Compound & Symmetry & Case & experiment & Functional & Result \\
\hline
ZnLiSO4F & C2/c & - & - & HSE & mean distance from the Li site to its 5 nearest neighbours 2.179 Å \\
CaSn2Se2S & Amm2 & - & - & optB88-vdW & formation energy -1.10 eV/atom \\
GaPOS3 & P1 & - & - & GGA-PBEsol & static dielectric constant 7.9 \\
B3 BeTe & - & +2.25% shear strain between [110] and [001] & unstrained BeTe (F-43m): smallest direct gap 4.1 eV (298 K) & DD-RSH-CAM & calculated smallest direct gap 4.458 eV \\
NiSi2 & Fm-3m & +2.25% biaxial strain in the (110) plane, other dimensions held & - & r²SCAN & density of states within about 0.2 eV of the Fermi level 0.282 states/eV per atom; mean Fermi velocity 6.756 10⁵ m/s; energy relative to the unstrained cell 14.72 meV/atom; mean in-plane stress, positive in tension 7.462 GPa \\
Ti-Nb-Cr compound TiNbCr4 & F-43m & - & - & MS1 & volume 13.3 Å³/atom \\
BaAl2S4 (barium aluminum sulfide) & I422 & - & - & PET-OMAD-S (machine-learned potential) & volume 24.8 Å³/atom \\
MgAs2 (magnesium arsenide) & I4122 & - & - & SevenNet-0 (machine-learned potential) & bulk modulus 30 GPa \\
Al2MgGeN4 & I-42m & - & - & vdW-DF-cx & formation energy -1.23 eV/atom \\
LaCo2Al2B (lanthanum cobalt aluminum boride) & P4/mmm & - & - & GGA-PBEsol & formation energy -0.46 eV/atom \\
Ga3B3As4Sb2 & P3m1 & - & - & PET-OMat-S (machine-learned potential) & shear modulus (Hill average) 41.60 GPa; Young's modulus (Hill average) 104.9 GPa; elastic constant C11 120.0 GPa; elastic constant C12 36.10 GPa; elastic constant C13 49.29 GPa; elastic constant C33 160.1 GPa \\
B2Se3 & Cmc21 & - & - & GGA-PBEsol & formation energy -0.07 eV/atom \\